hexagonal MoVN2 (space group P63/mmc, no. 194), Ni replacing vanadium (Ni_V), site fraction 1/8
functional: GGA-PBE
ΔE_sub: 4.38 eV

Hf2S2SeTe (space group P3m1), Cl substituting for Te, 1 in 4
functional: r²SCAN
remark: doubtful: it includes the strain energy of another functional's geometry
ΔE_sub: -1.21 eV

Mo3B2 (space group P4/mbm), C substituting for B, 1 in 12
functional: PET-OMat-S (machine-learned potential)
ΔE_sub: 1.78 eV

wurtzite boron phosphide, As replacing P (As_P), site fraction 1/18
functional: PBE+D3(BJ)
remark: doubtful: it includes the strain energy of another functional's geometry
ΔE_sub: 0.96 eV

InGa3Se4 (space group P3m1), Zn substituting for Ga (site 2 of 3), 1 in 12
functional: LDA
remark: doubtful: it includes the strain energy of another functional's geometry
ΔE_sub: 0.55 eV

Si4C3Ge (space group P-4m2), B substituting for C (site 2 of 2), 1 in 12
functional: PET-OMAD-S (machine-learned potential)
ΔE_sub: 0.32 eV

hexagonal CuSrSb (space group P63/mmc, no. 194), Se replacing Sb (Se_Sb), site fraction 1/8
functional: GGA-PBE
remark: doubtful
ΔE_sub: -0.18 eV

LuSc3N4 (space group R-3m), Ca substituting for Sc (site 1 of 2), 1 in 12
functional: PET-OMat-S (machine-learned potential)
ΔE_sub: 3.18 eV

NbW2MoS8 (space group P3m1), In substituting for W (site 1 of 2), 1 in 6
functional: PET-MAD-S 1.6 (machine-learned potential)
remark: doubtful: it includes the strain energy of another functional's geometry
ΔE_sub: 3.86 eV

InGa3Sb4 (space group R3m), Hg substituting for Ga (site 2 of 3), 1 in 12
functional: revPBE+D3(BJ)
remark: doubtful: it includes the strain energy of another functional's geometry
ΔE_sub: 0.88 eV

La3YO6 (space group P3m1), As substituting for O (site 4 of 6), 1 in 18
functional: LDA
remark: doubtful: it includes the strain energy of another functional's geometry
ΔE_sub: 7.13 eV

Cu3Pt (space group Pm-3m), Ga substituting for Cu, 1 in 24
functional: PET-OMat-S (machine-learned potential)
ΔE_sub: -1.06 eV

Pb3CdSe4 (space group R-3m), In substituting for Pb (site 1 of 2), 1 in 12
functional: r²SCAN
remark: doubtful: it includes the strain energy of another functional's geometry
ΔE_sub: 0.62 eV

Mo2SSeTe2 (space group P3m1), Ta substituting for Mo (next to 3 S and 3 Te), 1 in 8
functional: rev-vdW-DF2
ΔE_sub: -0.62 eV

filled skutterudite Fe4LaP12, Se replacing P (Se_P), site fraction 1/24
functional: r²SCAN
remark: doubtful: it includes the strain energy of another functional's geometry
ΔE_sub: 0.02 eV

orthorhombic TiThB4 (space group Cmmm, no. 65), La replacing Th (La_Th), site fraction 1/4
functional: SevenNet-0 (machine-learned potential)
ΔE_sub: 0.75 eV